Computed values

We ran PET-MAD-S 1.6 (machine-learned potential) on SnGe₈Si₃ [#156] and found that its average volume per atom is 23.2 Å³/atom.
When CsNaCd₂Sb₂ (cesium sodium cadmium antimonide) [#164] (-3% axial strain in the [11̄00] direction) is calculated with PBEsol, the average volume per atom is 31.2 Å³/atom.